First-principles data

crystal; space group; measured; method; static relative permittivity
PbGeS₃; Pnma, #62; -; r2SCAN; 31.3
Pr₃Sc₂Ga₃O₁₂; Ia3̄d, #230; -; r2SCAN; 13.9
La₂BiO₄Br; P4mm, #99; -; r2SCAN; 20.6
RbAuS₂; P4/mbm, #127; -; r2SCAN+rVV10; 8.1
LuTiTaO₆; P3, #143; -; HSE06; 31.4
Ba₈Hf₇TiO₂₄; Amm2, #38; -; r2SCAN; 36.2
Na2ZnSnS4; I-4; -; r2SCAN; 7.7
CsTlF₄; Amm2, #38; -; r2SCAN; 7.0
KIO₃; R3c, #161; KIO3 (P1): static permittivity 16.85 (298 K, at 2 MHz); r2SCAN; 9.2
Sr₃As₁₀P₄; P2₁/c, #14; -; r2SCAN+rVV10; 16.3
CsCdF₃; P6₃/mmc, #194; -; r2SCAN; 6.4
Ra₂SrF₆; P6̄2m, #189; -; HSE06; 11.7